Calculations on tetragonal AgInGeTe₄ [I4̄, No. 82] with r2SCAN yield a G-modulus of 12 GPa and an elastic modulus of 32 GPa.
With HSE06, we obtain for AgGaSi2As4 [I-4] a calculated band-gap energy of 0.90 eV.
With a fit to the RPA's screening (on r2SCAN's bands), we obtain for orthorhombic sodium iodate (NaIO₃) [Pnma, No. 62] a screening wave vector of 1.33 Å⁻¹.
With r2SCAN, we obtain for tetragonal aluminum arsenate (AlAsO₄) [I4̄, No. 82] a theoretical density of 2.82 g/cm3, a signed distance to the hull of all other phases (positive above) of 13 meV per atom and an atomisation energy per atom of 5.13 eV/atom. In experiments on AlAsO4 (P3121), the density is 3.25 g/cm³.